Calculated properties

## rhodonite (CaMn$_4$Si$_5$O$_{15}$)
r²SCAN+U results
electron mass (at 6° from [111]): 0.45 m_e
electron mass (at 20° from a): 0.46 m_e
electron mass (at 21° from b): 0.49 m_e

## CuHgSeBr in #51
r²SCAN+rVV10 results
electron density of states mass: 0.36 m_e
effective density of conduction states at 300 K: 5.4e+18 per cm³
distance to the next conduction band: 0.65 eV
hole mass: 1.8 m_e
hole density of states mass: 2.4 m_e
effective density of valence states at 300 K: 9.2e+19 per cm³